Calculated properties

Compound  Space group  Theory  Remark  Result
Rb4TiVF10  C2/m  DFT (r2SCAN)  doubtful: it includes the strain energy of another functional's geometry  E_f -3.30 eV/atom
Sc₄Bi₃S  Cmmm  BEEF-vdW  -  electronic density of states near the Fermi level (within about 0.2 eV) 0.475 states/eV per atom